Compound & Space group & Case & Functional & Work function [eV] & experimental value \\
\hline
α-cobalt & P6$_{3}$/mmc & (0001) facet, film thickness 9.9 Å & PBEsol & 5.11 & work function 5.2 eV (single crystal, (0001) face, angle-resolved photoemission) \\